DFT results

r2SCAN+rVV10 gives a loss peak (mostly the rock of CH3 bonded to N) in the infrared difference spectrum (after less before, reacting groups only, field normal to the surface, 20 cm-1 line width) of the step O-H* + O-SiMe2(NMe2)* → (O)2SiMe2* + HNMe2 (earlier: SiMe2(NMe2)2 binds at O-H and loses NMe2 as HNMe2) on a-SiO2 terminated by OH at an areal density of 4.1 nm⁻² (1.5 nm² cell) (remark: not checked against measurements; one small patch, and a learned potential made the glass; the product may have lower forms) a loss of infrared intensity per cell, expressed as that of a single line of equal height of 44 km/mol.

HSE06 gives Gd on Si's site in ZrSiO4 [I41/amd] (remark: not checked against measurements) a minimum stable charge state of -1 e.

LDA gives a bilayer of MoSSe (Se-Mo-S from the bottom) on MoSSe (S-Mo-Se from the bottom) in AbA BaB stacking (sites lettered from the bottom, anions in capitals) (remark: not checked against measurements) a van der Waals gap (distance between facing atomic planes) of 3.072 Å, a rigid-layer shear (C) mode frequency of 23.5 cm^-1 and a LB mode frequency (rigid-layer approximation) of 34.9 cm^-1.

rev-vdW-DF2 gives CH3CH(CH2)NC(CH2)NC(CH3)CH3 adsorbed on Ni/Si-terminated NiSi(111) (remark: this method missed its lab check; the surface itself rearranges) a formation energy (gas-phase references: CH4, NH3, H2) of 5.66 eV.